Calculated properties

Within r²SCAN+rVV10, the reaction O-VCl3* + NH3 → O-VCl2(NH2)* + HCl (co-reactant's ligand exchange; following O-H* + VCl4 → O-VCl3* + HCl; the grafted V is bonded to one O and one OH of the surface) on α-cristobalite SiO2(101) with 4.9 Q3 silanols (single Si-OH) per nm² (1.63 nm² cell) (remark: not checked against measurements) is found to have a reactant adsorption energy (negative if bound) of -1.31 eV, a net reaction energy including product desorption, from separated reactants to separated products of 0.62 eV, an energy of reaction from isolated reactants to isolated products, at the best site identified of 0.37 eV, a reaction energy from separated reactants to adsorbed products, before desorption of 0.27 eV and an energy required to desorb the gaseous product of 0.35 eV.
Within HSE06-D3(BJ)//r²SCAN+rVV10 with a ωB97M-V cluster correction, the reaction Si-H* + Cu(hfac)(vtms) → Si-Cu(vtms)* + Hhfac (ligand exchange on a hydrogen-ended surface; vtms = vinyltrimethylsilane) on Si(100)-(2×1), with one H on each dimer atom (1.18 nm² cell) (remark: not checked against measurements) is found to have an E_ads before reaction (negative = bound) of -0.82 eV, a reaction energy after byproduct desorption, relative to the separated reactants of 0.56 eV, a reaction energy from isolated reactants to adsorbed products (before desorption) of 0.12 eV and a ΔE_des (gaseous product) of 0.44 eV.